{"formula": "SrRhCd", "sg": "P21/c", "xc": "r²SCAN", "total magnetic moment per atom [μB/atom]": 0.0}